At the GGA-PBE level, Co3Pt2Fe2 in I4/mmm, No. 139 (biaxial ε_∥ = -1.5%, (100) plane) shows a net magnetic moment μ of 1.61 μ_B/atom.
According to optB88-vdW, ordered InP0.8As0.2 in Imm2, No. 44 (remark: doubtful: the gap is so narrow that the bands may be crossed or inverted) has a calculated bandgap of 0.05 eV.
At the PET-MAD-S 1.6 (machine-learned potential) level, RuW in P4/mmm, No. 123 shows a lowest zone-center optical phonon frequency (negative if imaginary) of 127.2 cm-1.
According to SevenNet-0 (machine-learned potential), a two-dimensional crystal of tungsten(IV) telluride (under an in-plane biaxial strain of +2%) has a strain energy E_s of 5.555 meV atom⁻¹ and a mean normal membrane stress (tension positive) of 1.152 N/m.
At the GGA-PBEsol level, MoReS4 in P-6m2 (remark: doubtful: it includes the strain energy of another functional's geometry) shows a ΔH_f of -0.71 eV atom⁻¹.
According to PBE+U, europium(II) tetraborate in Pmn21, No. 31 has a ΔH_f of -3.00 eV atom⁻¹.
At the PET-OMAD-S (machine-learned potential) level, VGaS4 in Cmcm, No. 63 (biaxial ε_∥ = -0.8%, (001) plane) shows a V/N of 20.2 Å³ per atom.
At the GGA-PBEsol level, AgRbO in P4/nmm, No. 129 (remark: doubtful) shows a hole eff. mass (directional harmonic avg.) of 2.806 m₀.
According to MEAM (force field), C14 Laves phase NbFe2 in P63/mmc (+2.25% shear strain between [0001] and [1-100]) has a strain energy E_s of 1.287 meV atom⁻¹ and a shear stress of 1.347 GPa.
According to HSE06@PBE, HfSi3O8 in P3m1 has a calculated bandgap of 6.18 eV.
At the r²SCAN level, ZrV2Si2 in I4/mmm, No. 139 shows a calculated bandgap of 0.00 eV.
At the GGA-PBEsol level, GeHfO3 in Amm2 shows a calculated bandgap of 2.40 eV.